Cd2TiSnO6 (R3) (+2% biaxial strain in the (0001) plane, other dimensions held) was studied in PBEsol, where its average distance from each atom to its closest neighbor equals 2.049 Å, its min. Ti–1NN distance equals 1.926 Å and its longest Ti–neighbour distance in the first coordination sphere equals 2.096 Å.
Ru₃Co (Imm2, #44) (-3% [010] uniaxial strain) was studied in PBEsol, where its calculated Eg equals 0.0 eV.
CrTiHfN₃ (P3m1, #156) was studied in PBEsol, where its magnetic moment equals 0.0 μB per atom.
SrPbCuO3 (Imm2) (at 2.5 GPa) was studied in PET-OMat-S (machine-learned potential), where its V/N equals 15 Å³ per atom.